First-principles data

Formula; Space group; System; Functional; Result
Zn2Si2SbAs3; C2; antisite Si on the Sb sublattice (Si(Sb)); the study of a defect (r2SCAN, against HSE06's band edges); defect formation enthalpy at mid-gap EF under the growth conditions most favourable to the defect 0.24 eV
(211) FeGa4 surface; Im-3m; -; r2SCAN meta-GGA; workfunction 4.3 eV
α-AlO(OH); -; -; r2SCAN meta-GGA; high-frequency dielectric constant ε∞ (r2SCAN) 2.92
(111) PdCdSb surface; F-43m; -; r2SCAN meta-GGA; E_surf 0.7 J/m2